Calculated properties

Within GAM, Nb3As2P(010) (space group Imm2) (5.1 Å film) (remark: doubtful: it includes the strain energy of another functional's geometry) is found to have a surface energy γ of 2.4 J m⁻². MgGa(100) (space group Cmcm) (9.8 Å film) was studied in r2SCAN, where its surface energy γ equals 0.9 J m⁻². TiVAs(100) (space group P4/nmm) (8.9 Å film) was studied in HSE06 (remark: doubtful: it includes the strain energy of another functional's geometry), where its surface energy γ equals 2.2 J m⁻². Within Stillinger-Weber (force field), Cd5ZnSe6(10-10) (space group P31m) (6.4 Å film) is found to have a surface energy γ of 0.8 J m⁻². Within LDA, Mg5Sb(100) (space group Cmmm) (8.9 Å film) (remark: doubtful: it includes the strain energy of another functional's geometry) is found to have a surface energy γ of 0.8 J m⁻². Within PBEsol, the (100) surface of In5PAs4 (space group Imm2) (8.6 Å film) is found to have a surface energy γ of 0.6 J m⁻². Ag3Sn(0001) (space group P6_3/mmc) (9.5 Å film) was studied in HSE06 (remark: doubtful: it includes the strain energy of another functional's geometry), where its surface energy γ equals 0.6 J m⁻². The (100) surface of Pb3CdS4 (space group Imm2) (8.1 Å film) was studied in r2SCAN+rVV10, where its surface energy γ equals 0.4 J m⁻². Within r2SCAN+SOC, the (11-20) surface of Zr4InGeN2 (space group P-6m2) (4.9 Å film) (remark: doubtful: it includes the strain energy of another functional's geometry) is found to have a surface energy γ of 1.7 J m⁻². ordered Ba0.5Sr0.5Cl2(11-20) (space group R-3m) (10.0 Å film) was studied in HSE06, where its surface energy γ equals 0.2 J m⁻². Within HISS, the (100) surface of Na2ZnPH (space group P21/m) (17.9 Å film) (remark: doubtful: it includes the strain energy of another functional's geometry) is found to have a surface energy γ of 0.3 J m⁻². Within r2SCAN, In3Se(11-20) (space group R-3m) (9.8 Å film) is found to have a surface energy γ of 0.4 J m⁻². Within EAM (force field), TaWMo2(110) (space group P4/mmm) (4.5 Å film) is found to have a surface energy γ of 2.2 J m⁻². Within MACE-MPA-0 (machine-learned potential), SrCaGe(100) (space group P4/nmm) (17.1 Å film) is found to have a surface energy γ of 0.5 J m⁻². Within HSE06, ordered TiIn0.8Ga0.2(110) (space group P4/mmm) (8.3 Å film) (remark: doubtful: it includes the strain energy of another functional's geometry) is found to have a surface energy γ of 1.5 J m⁻². Within PET-OMat-S (machine-learned potential), the (110) surface of LaZnAl (space group C2/m) (11.8 Å film) is found to have a surface energy γ of 1.2 J m⁻². D011 nickel trialuminide(001) (9.6 Å film) was studied in SevenNet-0 (machine-learned potential), where its surface energy γ equals 0.7 J m⁻². The (100) surface of CePdAl3 (space group I4mm) (6.4 Å film) was studied in PBEsol, where its surface energy γ equals 1.5 J m⁻². Within PBEsol, alpha-HGaO2(010) (5.9 Å film) is found to have a surface energy γ of 1.1 J m⁻². DyNi2Si2(100) (space group I4/mmm) (3.9 Å film) was studied in PET-OMat-S (machine-learned potential), where its surface energy γ equals 1.6 J m⁻². Within PBEsol, the (110) surface of MgSc3Pd2 (space group P4/mmm) (4.7 Å film) is found to have a surface energy γ of 1.2 J m⁻². HCoO2(10-10) (space group R-3m) (6.6 Å film) was studied in r2SCAN, where its surface energy γ equals 2.7 J m⁻². Within PET-OMat-S (machine-learned potential), CrRu3(100) (space group Imm2) (4.0 Å film) is found to have a surface energy γ of 2.9 J m⁻². The (001) surface of CsAgCl2 (space group Cmcm) (8.3 Å film) was studied in LDA (remark: doubtful: it includes the strain energy of another functional's geometry), where its surface energy γ equals 0.2 J m⁻².